1. As on Ga's site near the interface of pseudomorphic In0.5Ga0.5As on InP(001), 2.3 Å into the In0.5Ga0.5As from interface 1, at a site bonded to 4 As: HSE06 (remark: one site in one model; shallow levels aren't counted) equilibrium trap charge state with the Fermi level at Ev of In₀.₅Ga₀.₅As 2 e, lowest-energy charge state with the Fermi level at the In₀.₅Ga₀.₅As CBM 0.00 e